{"compound": "polar Pca2₁ Hf₀.₅Zr₀.₅O₂ with cation-site fractions of 6.25% Al and 3.12% W", "system": "stress-free, one quasi-random Zr15Hf14Al2WO64 cell, single domain, axis 1 the long one and 3 along the polarization as counted from fluorite", "method": "DFT (LDA)", "remark": "not checked against measurements", "e33 [C/m²]": -1.82, "e31 [C/m²]": -1.88, "e32 [C/m²]": -1.73, "e15 [C/m²]": -0.30, "e24 [C/m²]": 0.80}
{"compound": "quartz (silicon dioxide)", "space_group": "P3₂21", "system": "Oᵢ–Oᵢ pair, in its lowest form at each charge", "method": "DFT-r2SCAN", "remark": "not checked against measurements", "(-2/-1) double acceptor level above the valence band [eV]": 4.29, "shift per unit pressure of the (-1/-2) defect level measured from the valence band edge, E_T − E_V [meV/GPa]": -35, "d(E_C − E_T)/dp, -1/-2 level [meV/GPa]": 128}
{"compound": "4H-silicon carbide", "space_group": "P6₃mc", "system": "Cl_C–V_C pair, on the hexagonal site of C and the hexagonal site of C, net spin 1 μB at charge +2 and 0 μB at charge +1, in a metastable form at charge +2", "method": "HISS", "remark": "such values missed their lab check", "Franck–Condon relaxation energy in charge state +2 after a vertical transition from charge state +1 [eV]": 0.57, "Huang–Rhys S of the final charge state +2 after a vertical transition at the geometry of charge state +1": 12, "accepting-mode phonon energy ħΩ for charge state +2, along the +2/+1 configuration coordinate [meV]": 41, "Franck–Condon relaxation energy in charge state +1 after a vertical transition from charge state +2 [eV]": 0.60, "Huang–Rhys S of the final charge state +1 after a vertical transition at the geometry of charge state +2": 12, "accepting-mode phonon energy ħΩ for charge state +1, along the +2/+1 configuration coordinate [meV]": 46}
{"compound": "oxygen vacancy in W(110)/amorphous HfO₂/W(110) capacitor stack", "system": "5.8 Å from the electrode's outer plane at interface 1, in the amorphous HfO2, at a site bonded to 4 Hf, 8.8×10¹³ per cm²", "method": "DFT-r2SCAN", "remark": "one site in one model", "charge state adopted at the electrode's Fermi energy [e]": 0.00, "ΔN_Bader of the electrode due to the defect (positive for electrons gained)": 0.06, "shortest Hf···Hf distance across the vacancy site [Å]": 3.10}
{"compound": "amorphous Ga2O3", "system": "O atom (neighbours Ga at 1.81 Å (which has 4 O), Ga at 1.92 Å (4 O), Ga at 1.94 Å (5 O); H at 2.26 Å; 2.26 Å from the defect) at an O vacancy holding one H (charge -1; as H on metal; the missing O was bonded to 3 Ga; nearest metals Ga at 1.3 Å, Ga at 1.8 Å, Ga at 2.5 Å, Ga at 3.0 Å and Ga at 3.1 Å)", "method": "HSE06 on r²SCAN geometries", "remark": "such values missed their lab check; a learned potential made the glass; metals trap two of the electrons, and in HSE06 such forms are almost never as stable as charge +1; the sign means little, as η is near 1", "¹⁷O quadrupolar coupling constant C_Q [MHz]": -5.14, "quadrupolar asymmetry parameter η_Q": 1}
{"compound": "HN(CH₃)₂ adsorbed on the Co/Si termination of CoSi(100)", "method": "rev-vdW-DF2", "shortest N-Co distance (adsorbate N, surface Co) [Å]": 2.05, "C–N bond length in the adsorbate [Å]": 1.48}
{"compound": "a-InZnO (In:Zn = 1:5)", "system": "12 O atoms (those within 4 Å of the defect) at an O vacancy (charge 0; the missing O was bonded to 3 In and 2 Zn; nearest metals In at 1.5 Å, Zn at 2.2 Å, Zn at 2.3 Å, In at 2.6 Å and In at 2.6 Å)", "method": "DFT-r2SCAN", "remark": "not checked against measurements; a learned potential made the glass", "mean O 1s ΔBE (initial state, same atoms, defective minus defect-free) [eV]": 0.23}
{"compound": "gas-phase dissociation NEtMe → CH3CH2NCH2 + H", "system": "parent molecule: ethylmethylaminyl radical", "method": "r²SCAN-D4//ωB97X-D3(BJ)", "remark": "not checked against measurements", "bond cleavage energy at 0 K [eV]": 1.66}
{"compound": "monoclinic HZO (HfZrO₄)", "space_group": "Pc", "system": "V_O–Hᵢ pair, polar orthorhombic phase, Hf and Zr in alternate (001) planes, charge -3, on the O site with 2 Zr at 2.04 to 2.16 Å and 1 Hf at 2.13 Å, atom: Zr with 1 H at 2.13 Å and 6 O at 2.14 to 2.85 Å, 2.0 Å from the defect", "method": "DFT-r2SCAN", "ground-state q_Bader(Zr) [e]": 1.71, "Δq_Bader(Zr) relative to the pristine bulk [e]": -0.96}
{"compound": "monoclinic hafnium dioxide", "space_group": "P2₁/c", "system": "La_Hf–V_O pair, charge -2, spin 1/2, on the O site with 3 Hf at a mean 2.08 Å, about C1 symmetry, nucleus: Hf with 6 O at 2.13 to 2.44 Å, with the most spin", "method": "PBEsol on HSE06 geometries", "N↑ − N↓ in the atom's Voronoi cell [electrons]": 0.303}
{"compound": "OH-covered (0001) face of α-Al₂O₃ bearing 15.3 bridging OH groups per square nanometre", "system": "ordered monolayer of the aminosilane C12H29NSi (O-H* + R-SiMe2(NMe2) → O-SiMe2R* + HNMe2, R = octyl), 2.04 molecules per nm², 2 per cell", "method": "r²SCAN+rVV10 on rev-vdW-DF2 geometries", "remark": "this kind of calculation missed its lab check; such changes were mostly too negative", "vacuum level shift ΔE_vac on coating, excluding band bending [eV]": 0.64}
{"compound": "reaction AlH(iPr-amd)* → AlH* + iPr-amd* on Co(0001)", "system": "iPr-amd: N,N'-diisopropylacetamidinate", "method": "harmonic transition-state theory on RPBE//rev-vdW-DF2", "base-10 logarithm of the forward reaction rate constant in s⁻¹ at 200 °C": 8.4, "base-10 logarithm of the forward reaction rate constant in s⁻¹ at 300 °C": 9.2, "base-10 logarithm of the forward reaction rate constant in s⁻¹ at 400 °C": 9.8, "log10 of the site-normalized backward rate constant in s⁻¹ at unit coverages, 300 °C": 3.8}
{"compound": "clean Si(100) surface with the p(2×2) buckled-dimer reconstruction", "system": "one impact of a neutral 50 eV Ar atom, incident along the normal, aimed at a point 0.1 Å from the highest Si atom, on a line that passes 0.10 Å from Si at the top and 1.82 Å from Si 1.4 Å below the top, slab at 0 K", "method": "r²SCAN molecular dynamics", "remark": "not checked against measurements; one trajectory, not a mean", "E_kin(reflected Ar) [eV]": 1.15, "kinetic energy of reflected argon normalised to its impact energy (E/E_0) [%]": 2.3, "polar emission angle of reflected argon, measured from the target normal [degrees]": 22, "scattering angle of reflected Ar relative to the incident direction [degrees]": 158}
{"compound": "a-GaZnO (Ga:Zn = 1:5)", "system": "O atom (bonded to 3 Zn; 2.86 Å from the defect) at an O vacancy holding one H (charge +1; as H on metal; the missing O was bonded to 4 Zn; nearest metals Zn at 1.7 Å, Zn at 2.1 Å, Zn at 2.8 Å, Zn at 3.2 Å and Zn at 3.6 Å)", "method": "DFT-r2SCAN", "remark": "such values missed their lab check; a learned potential made the glass; includes a lasting rearrangement of the glass", "¹⁷O quadrupolar coupling constant C_Q [MHz]": 4.80, "quadrupolar asymmetry parameter η_Q": 0.39}
{"compound": "reaction MoO(OH)Br₂* + H* → MoOBr₂* + H₂O* on the Mo(321) surface", "method": "RPBE//rev-vdW-DF2", "remark": "this method puts whole depositions too far uphill; a pose with a barely broken bond is lower", "ΔE of reaction with adsorbates at infinite separation [eV]": 1.06}
{"compound": "gas-phase ion-pair formation e⁻ + Zn(dmae) → Zn⁺ + dmae⁻ + e⁻", "system": "dmae: 2-dimethylaminoethoxo", "method": "ωB97M-V//ωB97X-D3(BJ)", "remark": "not checked against measurements", "thermochemical threshold at 0 K [eV]": 9.31}
{"compound": "hexagonal niobium mononitride (NbN)", "space_group": "P-6m2", "system": "Co diffusion by exchange with a vacancy, on N's site, paired with a vacancy of N", "method": "PBEsol on r²SCAN geometries", "remark": "the same calculation in r2SCAN missed its lab check; a lower path may be missing", "diffusion activation energy at constant vacancy concentration [eV]": 1.72}
{"compound": "initially bare W(110), after adsorbing 7.1 O per nm²", "system": "reaction 1/2 O2(g) → O(surface), 0.85 nm² cell", "method": "r²SCAN+rVV10", "remark": "this method missed its lab check", "cumulative average reaction energy up to this coverage, starting from zero [eV]": -4.53, "avg. reaction energy, initial coverage 4.7 nm⁻², final coverage as stated [eV]": -4.53}
{"compound": "bare Ir(111) surface", "system": "surface Ir atom (bonded to 9 Ir, and to N of the adsorbate; 0.2 Å above the adsorbate-free surface's top heavy atom; one of 2 alike) beside intact adsorbed Zr(NMe2)4, coverage 0.98 per nm²", "method": "r²SCAN ΔSCF on r²SCAN+rVV10 geometries", "remark": "its lab check passed, but had no case like this", "Ir 4f7/2 core-level binding energy relative to E_F (calibrated against one experimental peak) [eV]": 60.69, "Ir 4f7/2 binding energy shift relative to the substrate peak [eV]": -0.12, "Ir 4f7/2 core-level shift excluding final-state screening, relative to the same line of the substrate [eV]": -0.22, "Ir 4f7/2 XPS shift due to final-state effects, measured from the substrate's own peak [eV]": 0.10}
{"compound": "gas-phase reaction CoCl2(NHMe2) → CoCl2 + HNMe2", "method": "a collision-limit estimate on ωB97M-V//PBE0-D3(BJ)", "remark": "not checked against measurements", "log10 of an upper bound on the high-pressure rate constant in s⁻¹ at 200 °C": 4.0, "log10 of an upper bound on the high-pressure rate constant in s⁻¹ at 300 °C": 6.3, "log10 of an upper bound on the high-pressure rate constant in s⁻¹ at 400 °C": 8.0}
{"compound": "CH₂NC(CH₂)N* dissociation to CH₂CN* + CH₂N* on NiSi₂(111)-Si", "method": "optB88-vdW//rev-vdW-DF2", "remark": "the same calculation in rev-vdW-DF2 missed its lab check", "forward barrier E_a,fwd, referenced to the adsorbed reactant [eV]": 0.61}
{"compound": "gaseous AsCl(OEt)", "system": "name: chloro(ethoxo)arsenic", "method": "ωB97M-V//ωB97X-D3(BJ)", "remark": "not checked against measurements", "EA_adiab [eV]": 1.36}
{"compound": "bare RuAl(110)", "system": "C atom (bonded to 3 H and B) of intact adsorbed BMe3, coverage 1.00 per nm²", "method": "RPBE ΔSCF on r²SCAN+rVV10 geometries", "remark": "not checked against measurements", "core-level C 1s binding-energy shift (relative to C bonded to 3 H and B in gaseous BMe3, after adding the adsorbate-free surface's work function) [eV]": -1.90}
{"compound": "hexagonal LuPtP", "space_group": "P-6m2", "system": "r2SCAN structure", "method": "LAK", "remark": "the lattice has imaginary phonons at 295 K in one or more functionals", "(ρ₀λ)_a, constant mean free path [×10⁻¹⁶ Ω m²]": 18.4, "c-axis ρ₀λ figure of merit in the constant-mean-free-path approximation [×10⁻¹⁶ Ω m²]": 14.6, "ρλ (constant λ, from direction-averaged σ) [×10⁻¹⁶ Ω m²]": 16.9}